Calculated properties

Within optB88-vdW, YOBr [P4/nmm] is found to have a volume of 20.3 Å3/atom.
Within DFT (LDA), InTe₂ [P3̄m1] (-1% biaxial strain in the (10-10) plane) is found to have a density of states within about 0.2 eV of the Fermi energy of 0.517 states/eV per atom, an average Fermi velocity of 8.414 10⁵ m/s, a strain energy of 1.276 meV/atom and a mean biaxial stress (tension positive) of -0.716 GPa.
Within DFT-r2SCAN, In₄PAsBiSb [Pm] is found to have an a-axis length of 7.765 Å, a b of 4.467 Å, a lattice constant c of 7.774 Å, a density of 5.861 g/cm3, an average nearest-neighbor distance ⟨d_NN⟩ of 2.685 Å and an interaxial angle β in the conventional cell of 109.7 deg.
Mo₁₂As₃P [Fm3̄] was studied in SG4, where its density of states within about 0.4 eV of the Fermi energy equals 0.626 states/eV per atom.
InAl₆P₂As₅ [Imm2] (on the lattice of GaAl6P2As5) was studied in DFT-r2SCAN, where its average nearest-neighbor distance ⟨d_NN⟩ equals 2.417 Å and its In-site bond length averaged over the 4 nearest neighbours equals 2.541 Å.
NaAgO₂ [Pmmm] was studied in PBEsol+D3(BJ), where its computed energy gap equals 0.32 eV.
FeIr₃ [Pm3̄m] (on the lattice of UIr3) was studied in rSCAN, where its density of states within about 0.2 eV of the Fermi energy equals 1.021 states/eV per atom, its average Fermi velocity equals 3.601 10⁵ m/s, its spin polarization near the Fermi level equals -3.64 % and its largest on-site spin moment equals 3.494 Bohr magnetons.
NbV₂Si₆ [C222] was studied in DFT-r2SCAN, where its density equals 5.059 g/cm3, its average nearest-neighbor distance ⟨d_NN⟩ equals 2.490 Å, its a-axis length equals 4.658 Å, its b equals 7.992 Å, its lattice constant c equals 6.407 Å and its mean radius of the first coordination shell around the silicon site equals 2.724 Å.
carbon tetrafluoride phase II (at 3 GPa) was studied in TASK, where its computed energy gap equals 13.49 eV.
VNb₂MoSi₄ [Pmmm] (at 12 GPa) was studied in DFT-PBEsol, where its volume equals 13.6 Å3/atom.
Ta₅S₈ [C2/m] was studied in mBEEF, where its density of states within about 0.4 eV of the Fermi energy equals 0.336 states/eV per atom.
C₁₈H₁₄O₂Se₂ [P1̄] was studied in GW (G0W0 from HSE06), where its computed energy gap equals 2.22 eV.
Mn5Au [P-62m] was studied in DFT-PBEsol, where its bulk modulus K equals 262 GPa.
NaBaHfNbO₆ [F4̄3m] was studied in DFT-PBEsol, where its isotropic shear modulus μ (Hill approximation) equals 104.3 GPa, its VRH Young's modulus equals 262.8 GPa, its C11 equals 377.7 GPa, its C12 equals 84.12 GPa and its C44 equals 82.80 GPa.
Ca2Zn7Al [P-4m2] was studied in SevenNet-0 (machine-learned potential), where its enthalpy of formation equals -0.27 eV atom⁻¹.
Mg₅ZnS₂Te₄ [P3m1] was studied in DFT-PBEsol (remark: doubtful), where its lattice constant c equals 21.34 Å.